DFT results

## RuAl (space group Pm-3m), slip by [001] on (110), under 2% tensile biaxial strain in the plane
r²SCAN results
magnitude of the slip vector: 3.043 Å

## bcc W, migration of the C interstitial, path: the lowest for long-range travel
RPBE results
migration energy: 1.50 eV

## gas-phase oxidative addition Ru(cymene) + SiH2Cl2 → RuH(SiHCl2)(cymene), cymene: p-cymene
ωB97X-D3(BJ) (ωB97X-V for some structures) results
298 K reaction entropy at 1 bar: -201.7 J/(mol K)
ΔZPE_rxn: 9.4 kJ/mol

## V_O defect in the interface region of a-SiO2 on a-InGaZnO4, interface model 2, within a-SiO2, 5.7 Å beyond interface 1, first shell of 2 Si
HISS results
remark: one site in one model; the same calculation in HSE06 missed its lab check
trap energy E_T − E_V for the +2/0 transition, with respect to the a-InGaZnO4 valence band: 2.10 eV

## Sc-substituted AlN in the rocksalt structure (Sc cation-site fraction 41.7%), relaxed lattice parameters and positions (zero stress), one Al28Sc20N48 SQS, no configurational averaging
r²SCAN results
remark: the same calculation in r2SCAN+rVV10 missed its lab check
relative energy with respect to the wurtzite phase: 86.4 meV per formula unit

## amorphous SiO2 with 4.1×10¹⁴ OH/cm², MoO2Cl2 adsorbed on a full inhibitor layer of butyl(dimethylamino)dimethylsilane (bound by SiMe2(nBu)(NMe2) + H* → SiC6H15* + C2H7N; 2.1 per nm²), less one molecule per cell,, surface cell area 1.45 nm²
rev-vdW-DF2//r2SCAN+rVV10 results
remark: not checked against measurements; one patch of a glass that a learned potential made; the slab has a lower form
E_ads of the molecule (negative = bound): -0.53 eV

## diamond cubic Si (space group Fd-3m), vacancy of Si next to interstitial O, charge -1, spin 1/2, about C2v symmetry, nucleus: Si with 4 Si at 2.36 to 2.38 Å, 2.38 Å from the atom with the most spin, mean of 2 alike
r2SCAN on HSE06 geometries results
spin density integrated over the atom's Voronoi cell: 0.045 electrons

## AlN (space group #216), extrinsic stacking fault (ESF) on (111)
PBEsol on r2SCAN geometries results
−eΔφ across the fault, going toward the cation face (φ = electrostatic potential): 0.476 eV

## bare (100) surface of MgO, etch step CH3Cl(g) → CH3 (on 1 O) + Cl (on 1 Mg) (CH3Cl breaking its C-Cl bond), cell area 1.41 nm²
transition-state theory on RPBE//r2SCAN+rVV10 results
remark: not checked against measurements
log10 of the reaction rate per free site in s⁻¹ from the gas phase at 1 Torr and 25 °C: -28.1
log10 of the reaction rate per free site in s⁻¹ from the gas phase at 1 Torr and 250 °C: -14.9
log10 of the reaction rate per free site in s⁻¹ from the gas phase at 1 Torr and 600 °C: -7.6

## 2H-MoS2 (P63/mmc) with Ta on 2% of the Mo sites (3.7×10²⁰ cm⁻³), bulk layered crystal, periodic array of neutral dopants, at the undoped r2SCAN+rVV10 lattice, no spin-orbit coupling
r2SCAN on r2SCAN+rVV10 geometries results
remark: the same calculation in HSE06 missed its lab check
optical effective mass of the valence-band holes: 0.804 mₑ
bare plasma frequency ω_p: 0.795 eV

## gaseous Fe(CO)3(PH3)⁺, doublet, cation of: tricarbonyl(phosphine)iron
ωB97X-D3(BJ) results
remark: a ground state's spin is unsure
largest angle subtended at Fe by C and P: 179 °

## Mo (space group Im-3m), Sc on Mo's site at the top of the slip by 1/2[11-1] on (112)
RPBE on r2SCAN geometries results
remark: not checked against measurements; the reference site may not be converged
segregation energy at the site closest to the fault plane (negative = bound): -0.255 eV

## (O2)_i in a-InGaO (In:Ga = 1:1), site bordering a void, geometry at charge 0: spin-triplet O2, both O atoms without metal bonds
r²SCAN results
remark: a learned potential made the glass; not checked against measurements, and a related check on crystals missed; one site in one model
trap depth E_c − E_t (0/-2): 0.47 eV
trap depth E_c − E_t (0/-1): 0.50 eV
trap depth E_c − E_t (-1/-2): 0.44 eV

## alpha-GaN, defect pair of substitutional Mg on the Ga site and a vacant Ga site (MgGa–VGa), charge -1, spin 3/2, about C1 symmetry, nucleus: Ga with 4 N at 1.89 to 1.96 Å, 1.89 Å from the atom with the most spin
DD-PBE0 on HSE06 geometries results
remark: the isotropic part lacks core polarization
isotropic hf interaction constant a of ⁶⁹Ga: -35.0 MHz
b(⁶⁹Ga) (axial hf term, A∥ = a + 2b): 0.71 MHz

## Rh interstitial in hydrogenated amorphous silicon nitride (a-SiN:H, 20 at.% H), charge -1 e, most stable site in each amorphous cell, cell-averaged
r²SCAN results
remark: this method missed its lab check; the glass is a bond-switching model
distance between Rh and the closest atom: 1.61 Å

## YAl3N4 (space group #8), substitutional Ga on the Y site (GaY), atomically ordered alloy
DD-RSH-CAM results
trap level E_t − E_v (+1/0): 0.75 eV
trap depth E_c − E_t (+1/0): 3.52 eV